{"formula": "Nb2TiN3", "sg": "Immm, no. 71", "xc": "MACE-MPA-0 (machine-learned potential)", "energy of formation [eV per atom]": -1.2}